Calculated properties

According to DD-r²SCAN, Ga-site Fe complexed with Ga-site B (Fe(Ga)–B(Ga)) in alpha-gallium(III) nitride (total magnetic moment 4 μB for q = +1 and 5 μB for q = 0) (remark: may be a broken-symmetry spin state) has a configuration coordinate displacement ΔQ for the +1/0 transition of 3.98 amu^½ Å and a maximum atomic displacement between charge states +1 and 0 of 0.56 Å.
At the hybrid DFT (HSE06) level, interstitial vanadium complexed with Au on a lattice site in c-elemental silicon (total magnetic moment 2 μB for q = +2 and 1 μB for q = +1) (remark: may be a broken-symmetry spin state) shows a configuration coordinate displacement ΔQ for the +2/+1 transition of 1.30 amu^½ Å and a maximum atomic displacement between charge states +2 and +1 of 0.09 Å.